Computed values

HSE06 predicts that Pt2AuZn3 (P4/mmm) (at 1.5 GPa) has a mean density of states in a window of roughly ±0.2 eV centred on E_F of 0.197 states/eV per atom.
SOGGA predicts that ZrNiSi (P6_3mc) (lattice parameters set to TiNiSi values) has a mean density of states in a window of roughly ±0.2 eV centred on E_F of 0.272 states/eV per atom.
PBEsol gives Nb4InC2Te (P-6m2) a mean density of states in a window of roughly ±0.2 eV centred on E_F of 0.485 states/eV per atom, a G_VRH of 89.69 GPa, a VRH Young's modulus of 229.8 GPa, a C11 of 292.4 GPa, a C12 of 82.23 GPa and a C13 of 136.3 GPa.
optB88-vdW gives Hf3Te2 (I4/mmm) (biaxially strained by +0.75% in the (001) plane) a mean density of states in a window of roughly ±0.2 eV centred on E_F of 0.574 states/eV per atom, a total energy per atom referenced to zero strain of 1.817 meV atom⁻¹ and an average in-plane stress (tensile positive) of 1.509 GPa.